DFT results

TiMo7 [C2/m]; r2SCAN meta-GGA; cell length a: 5.458 angstrom; lattice constant b: 8.931 angstrom; lattice constant c: 5.446 angstrom; mass per unit volume: 9.543 g/cm³; ⟨d_NN⟩: 2.712 angstrom; lattice angle β of the conventional cell: 109.4 deg